ωB97M-V/C-PCM//B3LYP-D4 gives Sn–O bond cleavage in Sn(OH)3-OSn(OH)3 (a cluster model of SnO2) by HF in aqueous solution (with 4 extra explicit water molecules and 1 M etchant, route where the new group first attaches to the metal) (remark: this method missed its lab check; the metal has fewer neighbors than in many solids, so may react far more easily than its film; the metal may hold too few waters; ωB97M-V's barriers on metals are below measured ones; forms with a further bridge, which can be much lower, were left out) a Gibbs energy of activation at 25 °C taken as the largest increase from the reactants or any preceding minimum of 62.8 kJ/mol and a log10(k_Eyring/s⁻¹) per bond at 25 °C with 1 mol/L etchant of 1.8.
ωB97M-V/C-PCM//B3LYP-D4 gives the reaction of the HF2⁻ anion with Si(NH2)3–NHSi(CH3)3 (model compound for SiCN) that cleaves the Si–N linkage in water (explicit solvation by 3 further H2O, 1 mol dm⁻³ etchant, by an associative mechanism) (remark: this method missed its lab check; probably overstates the barrier, as another protonated group would leave first; ωB97M-V's Si-N barriers are far below those from measured etch rates) a Gibbs energy of activation at 25 °C taken as the largest increase from the reactants or any preceding minimum of 54.7 kJ/mol and a log10(k_Eyring/s⁻¹) per bond at 25 °C with 1 mol/L etchant of 3.2.